Formula	Symmetry	Case	Theory	Remark	Formation energy E_f [eV]
orthorhombic cesium octahydrotriborate	Cmcm	neutral interstitial H (H_i), 72-atom cell, chemical potentials of the pure elements	WC	doubtful: it includes the strain energy of another functional's geometry	2.20